First-principles data

## MgCu2SiS4 in Pmn21, +1.5% biaxial strain in the (001) plane, other dimensions held
DFT-PBEsol results
remark: without LO-TO splitting
highest optical phonon frequency at Γ: 494 cm^-1

## BaSrHf3Se8 in Cm
DFT-r2SCAN results
remark: without LO-TO splitting
highest optical phonon frequency at Γ: 214 cm^-1

## InSbS4 in P2/m, under uniaxial strain of -1.5% in the [010] direction, other dimensions fixed
optPBE-vdW results
remark: without LO-TO splitting
highest optical phonon frequency at Γ: 328 cm^-1

## In6PSb5 in C222
GAM results
remark: without LO-TO splitting
highest optical phonon frequency at Γ: 248 cm^-1

## BAl3PSb3 in R3m
DFT-PBEsol results
remark: without LO-TO splitting
highest optical phonon frequency at Γ: 560 cm^-1

## Bi4O7 in P-1, (001)-plane biaxial strain: -1%
DFT-r2SCAN results
remark: without LO-TO splitting
highest optical phonon frequency at Γ: 651 cm^-1

## alpha-cristobalite GaPO4
DFT-PBEsol results
remark: without LO-TO splitting
highest optical phonon frequency at Γ: 1151 cm^-1

## orthorhombic YAlO3, ε_[100] = +1.2%, uniaxial
DFT-PBEsol results
remark: without LO-TO splitting
highest optical phonon frequency at Γ: 708 cm^-1